Computed values

crystal; system; functional; remark; magnitude of the vacuum potential step across the slab [eV]
substrate-free Hf0.5Zr0.5O2 film 6 cation layers thick, cut parallel to the (010) plane of the antipolar Pbca crystal; indexed on a 10.0 × 5.2 × 5.1 Å cell, Hf and Zr in alternate planes, with 2 × (O replaced by NH) on each face per 51 Å² cell; PBEsol on r2SCAN+rVV10 geometries; "not checked against measurements; sensitive to the arrangement of H"; 0.13